First-principles data

[r2SCAN+rVV10] tetragonal Cd₁₄TiSe₁₆ in P4̄2₁m: K_0 = 46 GPa
[r2SCAN] LiF in P63/mmc: K_0 = 77 GPa; vs expt.: LiF (rocksalt, Fm-3m): bulk modulus 70 GPa (adiabatic)